First-principles data

[r2SCAN+rVV10] orthorhombic Y3GaS6 (space group Cmc21, No. 36): r2SCAN Boltzmann-transport lattice thermal conductivity κl along the best-conducting direction at 300 K = 4.52 W/m·K
[r2SCAN+U] Co2Ge3O8 (space group Pmn21): calculated density = 5.73 g/cm3, ΔE vs. competing phases = 18 meV atom⁻¹ [experiment: Co2Ge3O8 (ordered spinel, P4332): density 5.51 g/cm³ (X-ray density)]
[r2SCAN with independent particles and HSE06's gap, at long wavelengths] orthorhombic BaAu2GeSe4 (space group I222, No. 23): long-wavelength birefringence in the independent-particle approximation = 0.218, zero-frequency IPA refractive index n(0) = 2.63
[AMSET (on r2SCAN's bands)] ScRhTe (space group F-43m): electron drift mobility in the photodiode = 174.4 cm²/Vs, mobility μp of holes in the photodiode material = 270.2 cm²/Vs
[r2SCAN, with independent particles] Th2Zn17-type Sm2Fe15Al2 (space group R-3m, No. 166): extinction coefficient κ of the film at a wavelength of 248 nm = 2.14, film RI at 248 nm = 1.42
[r2SCAN] tetragonal Y4Mg3Zn (110) surface (space group P4/mmm, No. 123): E_surf = 1.0 J/m^2
[r2SCAN] YNi3 (space group R-3m), (10-11) surface: E_surf = 1.9 J/m^2
[r2SCAN] rhombohedral Ti2W2C3 (space group R-3m, No. 166): E_form = -0.6 eV per atom
[phonons at Γ and the response to a field (r2SCAN+rVV10)] rhombohedral ZnAlPS (space group R3m, No. 160): static relative permittivity supplied to AMSET = 9.1, effective energy of the polar optical phonons = 47 meV
[r2SCAN+rVV10] tetragonal Sc2BiO (space group P4/nmm, No. 129): bulk modulus = 98 GPa
[r2SCAN, Reuss's bound at 300 K] cubic Ir3Ge7 (space group Im-3m, No. 229): bulk modulus (Reuss bound) at 300 K calculated with r²SCAN = 154.4 GPa
[AMSET without the carriers' screening of phonons (r2SCAN's bands fitted to HSE06's, with spin-orbit coupling)] kesterite-type Cu2ZnGeS4: polar optical phonon (POP) fraction of intrinsic hole scattering at 600 K = 93 %, ratio of the maximum p-type power factor along the best axis to the worst-axis power factor at the same carrier concentration (AMSET, 600 K) = 1.0, AMSET best-axis power factor S²σ at optimal hole doping at 600 K = 31.3 μW/(cm K²), AMSET electrical conductivity at 600 K for a hole concentration of 10¹⁹ cm⁻³ = 27 S/cm, μh (p = 10¹⁹ cm⁻³, 600 K, AMSET) = 17 cm²/Vs
[r2SCAN] monoclinic Ca3La2Sb3O14 (space group C2/m, No. 12): bulk modulus = 141 GPa
[HSE06] MgIrBr6 (space group C2): theoretical energy gap = 0.5 eV
[r2SCAN] BaTeO4 (space group Pbcn), (010) surface: E_surf = 0.6 J/m^2
[HSE06] pseudobrookite Fe2TiO5: theoretical energy gap = 3.5 eV [experiment: band gap 2.3 eV (pseudobrookite, single crystal, approximate value)]